Formula; Symmetry; Theory; Result
R-31 (CH₂ClF); P2₁, #4; HSE06; computed band gap 7.76 eV
TlSr₂AtO₆; R3, #146; r2SCAN; "effective hole mass parallel to the ab plane 1.0 m_0; effective hole mass along the crystallographic c axis 0.93 m_0"